DFT results

The step edge parallel to [1-12] between (110) terraces of Rh (space group Fm-3m) (stepped (7 5 -1) face without reconstruction, monolayer steps, 6.5 Å terrace width, mean of the 11-coordinate Rh atoms counting bonds up to 3.20 Å) was studied in DFT-PBEsol, where its z − z_bulk (z along the outward normal of the vicinal surface) equals 0.03 Å, its mean bond strain with respect to the bulk crystal equals -0.5 % and its mean energy of the filled d states (EF set to zero) equals -3.00 eV. The [11-2]-oriented open step on the nitrogen-terminated (111) face of TiN (space group Fm-3m) (unreconstructed single-layer step on vicinal (243), 8.9 Å terraces, second-lowest-energy edge termination (PBEsol, mid-range μ), least-coordinated atom N with CN 2, stoichiometric, Ti site with 5 neighbours within 2.53 Å) was studied in DFT-PBEsol, where its z − z_bulk (z along the outward normal of the vicinal surface) equals 0.12 Å, its mean bond strain with respect to the bulk crystal equals -1.9 % and its mean energy of the filled d states (EF set to zero) equals -3.16 eV. Within DFT-PBEsol, a kink in the A step (close-packed, with a square microfacet) on the (111) surface of Ni (space group Fm-3m) (unreconstructed, from the vicinal (9 7 13) surface with kinks 6.1 Å apart and terraces 8.2 Å wide, for the Ni atom with 8 neighbours within 2.94 Å) is found to have a z − z_bulk (z along the outward normal of the vicinal surface) of -0.08 Å, a mean bond strain with respect to the bulk crystal of -1.1 %, a mean energy of the filled d states (EF set to zero) of -1.76 eV and a local magnetic moment of 0.71 μ_B. A kink in a ledge lying along [001] on the (110) surface plane of Ta (space group Im-3m) (vicinal model: unreconstructed (10 5 -1), interkink distance = 8.2 Å, terrace width = 7.0 Å, Ta site average for coordination 13 within 3.41 Å) was studied in DFT-PBEsol, where its z − z_bulk (z along the outward normal of the vicinal surface) equals -0.06 Å, its mean bond strain with respect to the bulk crystal equals -1.1 % and its mean energy of the filled d states (EF set to zero) equals -1.85 eV. Within DFT-r2SCAN, a (10-10)-oriented MoP surface (space group P-6m2) (WC prototype, asymmetric slab 16.8 Å thick, relaxed (1×1) cell, interplanar gap at the cut 1.87 Å, P and Mo terminations, Mo site 0.92 Å beneath the outermost atom of the Mo-terminated surface) (remark: r2SCAN probably overstates the clean faces' magnetism) is found to have an outward displacement from the ideal bulk position of -0.98 Å, a magnitude of the lateral shift from the unrelaxed bulk position of 1.59 Å, a Bader charge of 0.70 e, a closest Mo-P contact of 2.447 Å and a local magnetic moment of 0.22 μ_B. The step along [-12-10] (that of faces tilted towards (0001)) on the (10-11) surface of Co (space group P63/mmc) (unreconstructed, terrace ending in a close pair of planes, one layer high, from the vicinal (10-12) surface with terraces 5.5 Å wide, second lowest-energy edge termination in PBEsol, whose least coordinated atom is Co with 7 neighbours, for the Co atom with 10 neighbours within 2.92 Å) was studied in DFT-PBEsol, where its z − z_bulk (z along the outward normal of the vicinal surface) equals 0.05 Å, its mean bond strain with respect to the bulk crystal equals -0.2 %, its mean energy of the filled d states (EF set to zero) equals -2.12 eV and its local magnetic moment equals 1.67 μ_B. Within DFT-r2SCAN, a (110)-oriented BP surface (space group F-43m) (19.2 Å thick slab, relaxed (1×1) surface cell, cleaved between planes 1.60 Å apart, both surfaces terminated by B and P, B atom 0.48 Å below the topmost atom) is found to have an outward displacement from the ideal bulk position of -0.34 Å, a magnitude of the lateral shift from the unrelaxed bulk position of 0.25 Å, a Bader charge of 0.33 e and a closest B-P contact of 1.89 Å. a (111)-oriented PbSe surface (space group Fm-3m) (topmost Se atom on the Se-terminated side of a relaxed 17.8 Å thick (1×1) slab, other side Pb-terminated, cleaved between planes 1.78 Å apart) was studied in DFT-r2SCAN (remark: may depend on the slab's thickness), where its outward displacement from the ideal bulk position equals 0.25 Å, its magnitude of the lateral shift from the unrelaxed bulk position equals 0.00 Å, its Bader charge equals -0.65 e and its closest Se-Pb contact equals 2.872 Å. Within DFT-r2SCAN, a (11-20)-oriented TaN surface (space group P-62m) (ε-phase structure, 15.6 Å slab, relaxed in the 1×1 cell, cut between atomic planes 1.58 Å apart, with N outermost on one side and Ta on the other, on the side cut with N outermost, for the N atom 0.11 Å below the outermost atom) (remark: may depend on the slab's thickness; r2SCAN probably overstates the clean faces' magnetism; the clean faces are a reconstruction, which may need heat to form) is found to have an outward displacement from the ideal bulk position of -0.04 Å, a magnitude of the lateral shift from the unrelaxed bulk position of 0.00 Å, a Bader charge of -1.64 e and a closest N-Ta contact of 2.184 Å. a (0001)-oriented PtCoO2 surface (space group R-3m) (delafossite structure, 17.8 Å slab, relaxed in the 1×1 cell, cut between atomic planes 2.00 Å apart, with O outermost on one side and Pt on the other, on the side cut with O outermost, for the O atom 1.88 Å below the outermost atom) was studied in DFT-r2SCAN (remark: r2SCAN probably overstates the clean faces' magnetism), where its outward displacement from the ideal bulk position equals 0.01 Å, its magnitude of the lateral shift from the unrelaxed bulk position equals 0.01 Å, its Bader charge equals -0.97 e, its closest O-Co contact equals 1.914 Å and its local magnetic moment equals 0.01 μ_B. The (10-10) surface of SnS2 (space group P-3m1) (1T polytype, 15.9 Å slab, relaxed in the 1×1 cell, cut between atomic planes 1.06 Å apart, with S outermost on both sides, for the outermost S atom) was studied in r2SCAN+rVV10, where its outward displacement from the ideal bulk position equals 0.27 Å, its magnitude of the lateral shift from the unrelaxed bulk position equals 0.27 Å, its Bader charge equals -0.77 e and its closest S-Sn contact equals 2.455 Å. The (10-10) surface of AuSn (space group P63/mmc) (NiAs-type structure, 18.9 Å slab, relaxed in the 1×1 cell, cut between atomic planes 1.26 Å apart, with Sn outermost on both sides, for the Sn atom 2.22 Å below the outermost atom) was studied in DFT-r2SCAN, where its outward displacement from the ideal bulk position equals 0.08 Å, its magnitude of the lateral shift from the unrelaxed bulk position equals 0.00 Å, its Bader charge equals 0.67 e and its closest Sn-Au contact equals 2.793 Å.